r²SCAN+U run on Mo5O12 (Pbcn) finished: modulus of elasticity in shear = 25 GPa, E-modulus = 63 GPa